Calculated properties

Calculations on the gas-phase reaction Nb(OiPr)5 + NH3 → Nb(NH2)(OiPr)4 + iPrOH with transition-state theory on PBE0-D3(BJ) (remark: not checked against measurements; the saddle lies below the separated products; the barrier from the reactants' complex may be much higher) yield a log10 of the rate per molecule in s⁻¹ under 100 Pa of the co-reactant (200 °C) of -0.6, a log10 of the rate per molecule in s⁻¹ under 100 Pa of the co-reactant (300 °C) of -0.3 and a log10 of the rate per molecule in s⁻¹ under 100 Pa of the co-reactant (400 °C) of 0.0.
With transition-state theory on CCSD(T)//PBE0-D3(BJ), we obtain for the gas-phase reaction WOCl4 + HF → WOFCl3 + HCl (remark: not checked against measurements; the barrier from the reactants' complex may be much higher) a log10 of the rate per molecule in s⁻¹ under 100 Pa of the co-reactant (200 °C) of -0.4, a log10 of the rate per molecule in s⁻¹ under 100 Pa of the co-reactant (300 °C) of 0.2 and a log10 of the rate per molecule in s⁻¹ under 100 Pa of the co-reactant (400 °C) of 0.6.
Calculations on the gas-phase reaction PH3 + HF → PH2F + H2 with transition-state theory on CCSD(T)//PBE0-D3(BJ) (remark: not checked against measurements; the barrier from the reactants' complex may be much higher) yield a log10 of the rate per molecule in s⁻¹ under 100 Pa of the co-reactant (200 °C) of -26.2, a log10 of the rate per molecule in s⁻¹ under 100 Pa of the co-reactant (300 °C) of -20.8 and a log10 of the rate per molecule in s⁻¹ under 100 Pa of the co-reactant (400 °C) of -17.1.
With transition-state theory on CCSD(T)//PBE0-D3(BJ), we obtain for the gas-phase reaction MoCpEt(CO)3 + H2 → MoCpH(CO)3 + C2H6 (remark: not checked against measurements; oxidative addition wasn't searched) a log10 of the rate per molecule in s⁻¹ under 100 Pa of the co-reactant (200 °C) of -17.3, a log10 of the rate per molecule in s⁻¹ under 100 Pa of the co-reactant (300 °C) of -13.5 and a log10 of the rate per molecule in s⁻¹ under 100 Pa of the co-reactant (400 °C) of -10.8.
Calculations on the gas-phase reaction Ir(iPr-amd)(CO)2 + NH3 → Ir(NH2)(CO)2 + HiPr-amd (iPr-amd: N,N'-diisopropylacetamidinato) with transition-state theory on CCSD(T)//PBE0-D3(BJ) (remark: not checked against measurements; the saddle lies below the separated products; the barrier from the reactants' complex may be much higher) yield a log10 of the rate per molecule in s⁻¹ under 100 Pa of the co-reactant (200 °C) of -6.8, a log10 of the rate per molecule in s⁻¹ under 100 Pa of the co-reactant (300 °C) of -4.1 and a log10 of the rate per molecule in s⁻¹ under 100 Pa of the co-reactant (400 °C) of -2.1.
Calculations on the gas-phase reaction Ru(tBu-amd)2(CO)2 + H2 → RuH(tBu-amd)(CO)2 + HtBu-amd (tBu-amd: N,N'-di-tert-butylacetamidinato) with transition-state theory on ωB97M(2)//PBE0-D3(BJ) (remark: not checked against measurements; oxidative addition wasn't searched) yield a log10 of the rate per molecule in s⁻¹ under 100 Pa of the co-reactant (200 °C) of -12.9, a log10 of the rate per molecule in s⁻¹ under 100 Pa of the co-reactant (300 °C) of -9.9 and a log10 of the rate per molecule in s⁻¹ under 100 Pa of the co-reactant (400 °C) of -7.9.
With transition-state theory on CCSD(T)//PBE0-D3(BJ), we obtain for the gas-phase reaction Sc(OMe)3 + H2O → Sc(OH)(OMe)2 + MeOH (remark: not checked against measurements; the saddle lies below the separated products; the reactants first form a complex; the barrier from the reactants' complex may be much higher) a log10 of the rate per molecule in s⁻¹ under 100 Pa of the co-reactant (200 °C) of 6.8.
Calculations on the gas-phase reaction Sn(OiPr)4 + HF → SnF(OiPr)3 + iPrOH with transition-state theory on PBE0-D3(BJ) (remark: not checked against measurements; the saddle lies below the separated products; the reactants first form a complex; the barrier from the reactants' complex may be much higher) yield a log10 of the rate per molecule in s⁻¹ under 100 Pa of the co-reactant (200 °C) of 6.3, a log10 of the rate per molecule in s⁻¹ under 100 Pa of the co-reactant (300 °C) of 5.7 and a log10 of the rate per molecule in s⁻¹ under 100 Pa of the co-reactant (400 °C) of 5.3.
With transition-state theory on ωB97M(2)//PBE0-D3(BJ), we obtain for the gas-phase reaction BEt3 + H2O → BEt2(OH) + C2H6 (remark: not checked against measurements; the barrier from the reactants' complex may be much higher) a log10 of the rate per molecule in s⁻¹ under 100 Pa of the co-reactant (200 °C) of -7.9, a log10 of the rate per molecule in s⁻¹ under 100 Pa of the co-reactant (300 °C) of -6.1 and a log10 of the rate per molecule in s⁻¹ under 100 Pa of the co-reactant (400 °C) of -4.9.
With transition-state theory on PBE0-D3(BJ), we obtain for the gas-phase reaction Zr(MeCp)2Me(OMe) + NH3 → Zr(MeCp)Me(NH2)(OMe) + MeCpH (remark: not checked against measurements; the barrier from the reactants' complex may be much higher) a log10 of the rate per molecule in s⁻¹ under 100 Pa of the co-reactant (200 °C) of -11.9, a log10 of the rate per molecule in s⁻¹ under 100 Pa of the co-reactant (300 °C) of -9.4 and a log10 of the rate per molecule in s⁻¹ under 100 Pa of the co-reactant (400 °C) of -7.6.
With transition-state theory on PBE0-D3(BJ), we obtain for the gas-phase reaction In(OiPr)3 + H2O → In(OH)(OiPr)2 + iPrOH (remark: not checked against measurements; the saddle lies below the separated products; the reactants first form a complex; the barrier from the reactants' complex may be much higher) a log10 of the rate per molecule in s⁻¹ under 100 Pa of the co-reactant (400 °C) of 6.6.
With transition-state theory on r²SCAN-D4//PBE0-D3(BJ), we obtain for the gas-phase reaction SiMeCl3 + HF → SiFCl3 + CH4 (remark: not checked against measurements; the barrier from the reactants' complex may be much higher) a log10 of the rate per molecule in s⁻¹ under 100 Pa of the co-reactant (200 °C) of -14.3, a log10 of the rate per molecule in s⁻¹ under 100 Pa of the co-reactant (300 °C) of -11.3 and a log10 of the rate per molecule in s⁻¹ under 100 Pa of the co-reactant (400 °C) of -9.3.
Calculations on the gas-phase reaction Ga(OMe)3 + H2O → Ga(OH)(OMe)2 + MeOH with transition-state theory on ωB97M(2)//PBE0-D3(BJ) (remark: not checked against measurements; the saddle lies below the separated products; the reactants first form a complex; the barrier from the reactants' complex may be much higher) yield a log10 of the rate per molecule in s⁻¹ under 100 Pa of the co-reactant (200 °C) of 5.6, a log10 of the rate per molecule in s⁻¹ under 100 Pa of the co-reactant (300 °C) of 5.1 and a log10 of the rate per molecule in s⁻¹ under 100 Pa of the co-reactant (400 °C) of 4.7.
Calculations on the gas-phase reaction VMe4 + NH3 → VMe3(NH2) + CH4 with transition-state theory on ωB97M(2)//PBE0-D3(BJ) (remark: not checked against measurements; the barrier from the reactants' complex may be much higher) yield a log10 of the rate per molecule in s⁻¹ under 100 Pa of the co-reactant (200 °C) of -5.0, a log10 of the rate per molecule in s⁻¹ under 100 Pa of the co-reactant (300 °C) of -3.7 and a log10 of the rate per molecule in s⁻¹ under 100 Pa of the co-reactant (400 °C) of -2.8.
Calculations on the gas-phase reaction MoO2Br2 + NH3 → MoO2Br(NH2) + HBr with transition-state theory on ωB97M-V//PBE0-D3(BJ) (remark: not checked against measurements; the barrier from the reactants' complex may be much higher) yield a log10 of the rate per molecule in s⁻¹ under 100 Pa of the co-reactant (200 °C) of -5.8, a log10 of the rate per molecule in s⁻¹ under 100 Pa of the co-reactant (300 °C) of -4.3 and a log10 of the rate per molecule in s⁻¹ under 100 Pa of the co-reactant (400 °C) of -3.2.
Calculations on the gas-phase reaction RuI3 + NH3 → RuI2(NH2) + HI with transition-state theory on r²SCAN-D4//PBE0-D3(BJ) (remark: not checked against measurements; the saddle lies below the separated products; the products need a change of spin; the barrier from the reactants' complex may be much higher) yield a log10 of the rate per molecule in s⁻¹ under 100 Pa of the co-reactant (200 °C) of -5.8, a log10 of the rate per molecule in s⁻¹ under 100 Pa of the co-reactant (300 °C) of -4.2 and a log10 of the rate per molecule in s⁻¹ under 100 Pa of the co-reactant (400 °C) of -3.1.